Computed values

formula; space group; case; theory; remark; result
Mg2RhIn3; Pmma, #51; -; v2-sregTM; -; density of states within about 0.4 eV of the Fermi level 0.344 states/eV per atom
Sn3Br2I4; P-3m1; Se substituting for Br, 12.5% Se; BEEF-vdW; doubtful; net spin moment of the cell 0.908 μB
LiSrCrF6; P312; neutral H interstitial, 27-atom cell, from the pure elements; r2SCAN meta-GGA; -; formation energy 2.28 eV
SrYSe2F (101) surface; P4/nmm, #129; 7.8 Å thick film; HSE06 hybrid DFT; -; ionization energy 4.61 eV
Nb2V5Mo5; C2/m; -; r²SCAN+SOC; -; density of states within about 0.4 eV of the Fermi level 0.890 states/eV per atom
Cu2HgGeS3Te; Cm; (010) surface, 7.9 Å film; BEEF-vdW; doubtful: it includes the strain energy of another functional's geometry; surface energy 0.29 J/m2
Y3IrPdAgIn3; P3, #143; substitutional Sn impurity at the In site, substitution level 1/9; r²SCAN-L; -; density of states within about 0.4 eV of the Fermi level 0.512 states/eV per atom
Sr2Mg4InGe3; P-4m2, #115; neutral Ge antisite on the Mg site (site 2 of 3), vs. pure elements, 30 atoms/cell; HSE06 hybrid DFT; doubtful: it includes the strain energy of another functional's geometry; formation energy 1.22 eV
BaSi2TeO8; C2/m, #12; -; rMS-RPBEl; -; "calculated widest gap near the Fermi level 3.252 eV; calculated gap between filled and empty levels 3.252 eV"
Sc2RuGeSi; C2/m, #12; -; PET-OMat-S (machine-learned potential); -; lowest optical phonon at the zone centre (negative if imaginary) 103.0 cm⁻¹
CaTi2O4; Cmcm, #63; substitutional Ag impurity at the Ca site, substitution level 1/6; r²SCAN+SOC; -; density of states within about 0.4 eV of the Fermi level 0.400 states/eV per atom
MgCr5Se8; F-43m, #216; -; DFT (PBEsol); -; net magnetic moment 1.14 μB/atom
alpha-FeSi2; -; substitutional Sc impurity at the Fe site, substitution level 1/8; BEEF-vdW; -; "density of states within about 0.4 eV of the Fermi level 0.478 states/eV per atom; spin polarisation near the Fermi level 18.95 %; net spin moment of the cell 2.977 μB; largest spin moment on one atom 0.530 μB"
Mn3CrGa2; Amm2, #38; -; TPSS; doubtful: it includes the strain energy of another functional's geometry; formation energy -0.13 eV/atom
AlB4N4P; Cm, #8; -; PET-OMat-S (machine-learned potential); -; "longitudinal speed of sound in a polycrystal 12.70 km/s; transverse speed of sound in a polycrystal 7.917 km/s; elastic Debye temperature 1306 K"
Ga4BAs4Sb (11-20) surface; R3m, #160; 5.9 Å thick film; DFT (PBEsol); -; electron affinity 4.56 eV
Ag2CrO2 (10-10) surface; P-3m1, #164; 5.0 Å thick film; DFT (PBEsol); -; "density of states within about 0.2 eV of the Fermi level 0.264 states/eV per atom; spin polarisation near the Fermi level 70.61 %; largest spin moment on one atom 2.151 μB"
Sc4SbP2S; Cmmm, #65; -; HSE06 hybrid DFT; -; bulk modulus 95 GPa
NbMo2CrC2; P3m1, #156; substitutional Ta impurity at the Nb site, substitution level 1/4; DFT (PBEsol); doubtful: the average over energy may be far from the value at the Fermi level itself, and can even change the other way; density of states within about 0.4 eV of the Fermi level 0.580 states/eV per atom
hexagonal MnCoGe; -; substitutional Zn impurity at the Mn site, substitution level 1/12; r2SCAN meta-GGA; -; "lattice constant a 4.069 Å; lattice constant c 5.313 Å; mean distance from the doped site to its 14 nearest neighbours 2.692 Å; change in volume per atom -0.198 %"
CaNi2SiAs; I4mm, #107; -; DFT (PBEsol); -; "elastic constant C33 185.5 GPa; elastic constant C44 65.25 GPa; Poisson's ratio (Hill average) 0.282; longitudinal speed of sound in a polycrystal 5.757 km/s; transverse speed of sound in a polycrystal 3.174 km/s; elastic Debye temperature 424.2 K"
LiCdPSe4; I-4, #82; substitutional Mg impurity at the Li site, substitution level 1/5; r2SCAN meta-GGA; -; "lattice constant a 6.273 Å; lattice constant c 9.666 Å; mean distance from the doped site to its 4 nearest neighbours 2.591 Å; change in volume per atom -0.170 %"
Y4SeS2; R-3m; Cl substituting for S, 1 in 8; HSE06 hybrid DFT; -; density of states within about 0.4 eV of the Fermi level 0.460 states/eV per atom
CeAu4Zn2 (100) surface; I4/mmm, #139; 3.5 Å thick film; r²SCAN+SOC; -; work function 4.79 eV
MgCu2GeTe4; I-42m, #121; -; PET-OMAD-S (machine-learned potential); -; "elastic constant C44 23.16 GPa; Poisson's ratio (Hill average) 0.339"
CuZrF6; C2/m, #12; -; HSE06 hybrid DFT; doubtful; volume 16.5 Å³/atom
AgRhF4; Cmmm; Pd substituting for Rh, 25% Pd; r²SCAN+rVV10; -; "lattice constant a 7.322 Å; lattice constant b 7.426 Å; lattice constant c 3.180 Å; mean distance from the doped site to its 6 nearest neighbours 2.110 Å; change in volume per atom 0.169 %"
stannite Cu2HgGeS4; I-42m, #121; substitutional Ti impurity at the Hg site, substitution level 1/5; r2SCAN meta-GGA; -; "lattice constant a 5.484 Å; lattice constant c 10.52 Å; mean distance from the doped site to its 4 nearest neighbours 2.348 Å; change in volume per atom -0.610 %"
Ru3PtAl4; Pmmm, #47; substitutional Cd impurity at the Al site (next to 6 Al and 8 Ru), substitution level 1/16; r2SCAN meta-GGA; doubtful; substitution energy 3.00 eV
Hf4S7Se; Cm, #8; 2D sheet, 2L; r²SCAN+rVV10; -; electron affinity 5.13 eV
La3TlC; Pm-3m, #221; -; r2SCAN meta-GGA; -; lattice constant a 5.245 Å
Ag4Cu (110) surface; Pmmm, #47; 4.5 Å thick film; r2SCAN meta-GGA; doubtful; density of states within about 0.2 eV of the Fermi level 0.351 states/eV per atom